{"formula": "gaseous CH2OH⁻", "case": "singlet, anion of: hydroxymethyl radical", "xc": "ωB97X-D3(BJ)", "remark": "the ion is at best metastable", "Hirshfeld charge on the CH2 group [e]": -0.72, "Hirshfeld charge on the OH group [e]": -0.28}
{"formula": "gaseous styrene⁺", "case": "doublet, cation of: styrene", "xc": "ωB97X-D3(BJ)", "Hirshfeld charge on the CH2 group [e]": 0.26, "least positive Hirshfeld charge on one CH group [e]": 0.09, "most positive Hirshfeld charge on one CH group [e]": 0.17, "Hirshfeld charge on the C atom that bears no H [e]": 0.06, "Hirshfeld spin population on the CH2 group": 0.41, "lowest Hirshfeld spin population on one CH group": -0.01}
{"formula": "gaseous C2H3F", "case": "name: fluoroethylene", "xc": "ωB97X-D3(BJ)", "Hirshfeld charge on the CH2 group [e]": 0.00, "Hirshfeld charge on the CH group [e]": 0.09, "Hirshfeld charge on the F atom [e]": -0.09}
{"formula": "gaseous CH2C≡CH", "case": "name: propargyl radical", "xc": "ωB97X-D3(BJ)", "Hirshfeld charge on the CH2 group [e]": 0.07, "Hirshfeld charge on the C atom that bears no H [e]": -0.08, "Hirshfeld charge on the CH group [e]": 0.01, "Hirshfeld spin population on the CH2 group": 0.62, "Hirshfeld spin population on the C atom that bears no H": -0.02, "Hirshfeld spin population on the CH group": 0.40}